DFT results

HSE predicts that In_Si at the TiSi(111)/Si(001) interface (at a coverage of 1.12 × 10¹⁴ atoms cm⁻²) (remark: a nearly equal site gives another shift; an idealized interface; the same calculation in r2SCAN failed its lab check) has a Φ_Bn of 0.70 eV and a SBH for holes of 0.45 eV.
r²SCAN+rVV10 predicts that ZrSiO4(100) (zircon structure) with a Mo(110) overlayer (remark: this method failed a lab check: a work of adhesion's change between two substrates) has a work of separation (WoS) of 1.28 J/m2, a work of adhesion W_ad (at most 2γ_metal) of 1.28 J/m2 and a contact angle (CA) of 128 °.